With r2SCAN, we obtain for Nb10Si6C (P-31m) a nearest neighbours (Nb–C) of 2.23 Å, a nearest neighbours (Nb–Nb) of 2.62 Å and a nearest neighbours (Nb–Si) of 2.64 Å. With r2SCAN+U+rVV10, we obtain for Mn3SrI8 (R-3m) a volume of 36.9 Å³/atom. Calculations on KTlB2Br8 (R-3) with r2SCAN+rVV10 yield a formation energy of -0.88 eV/atom. With r2SCAN+rVV10, we obtain for Cu2Sr3Sb4 (C2/m) a states at Fermi level with spin-orbit coupling of 0.011 per eV per atom. With r2SCAN, we obtain for Al2InNi3 (P4/mmm) a volume of 12.9 Å³/atom. Calculations on C12H11Br2HgN3O2 (P-1) with r2SCAN+rVV10 shifted to the HSE06 gap yield a refractive index at 589 nm (at 37° from a) of 1.73, a refractive index at 589 nm (at 21° from b) of 2.05 and a refractive index at 589 nm (at 31° from c) of 2.12. Calculations on IrCo2Ta (I-4m2) with r2SCAN + spin-orbit coupling yield a magnetic anisotropy constant of -5.24 MJ/m³, a magnetic anisotropy energy of -0.87 meV per magnetic atom and a spin magnetisation of 0.58 T. Calculations on Ga2Zn6Cu (Immm) with r2SCAN yield a width of hyperbolic range of 0.00 eV and a mean interband ε2 from 800 to 2500 nm of 37. With r2SCAN+rVV10, we obtain for Al2MnTe4 (P-42m) an electron mass (in the ab plane) of 0.88 m_e and an electron mass (along c) of 0.46 m_e. Calculations on SrSeO4 (I41/a) with r2SCAN yield a field gradient Vzz (Sr) of -0.91 ×10²¹ V/m², a field gradient's asymmetry (Sr) of 0.00, a quadrupole coupling size (Sr) of 6.70 MHz, a highest NQR line (Sr) of 1.12 MHz, a field gradient Vzz (Se) of 1.09 ×10²¹ V/m² and a field gradient's asymmetry (Se) of 0.00. With r2SCAN, we obtain for AlAuNb2 (P4/mmm) a colour CIELAB (L*) of 78, a colour CIELAB (a*) of 3, a colour CIELAB (b*) of 3 and a colour CIELAB (C*) of 4. Calculations on W3MnCs2O12 (R-3m) with r2SCAN+U shifted to the HSE06 gap yield an onset of direct absorption at 1 per μm of 3.14 eV, a calculated onset above band gap of 0.33 eV, an onset of direct absorption at 10 per μm of 3.45 eV, a direct absorption at 589 nm of 0.00 per μm and an efficiency of an ideal solar cell 0.5 μm thick by direct absorption of 2.9 %.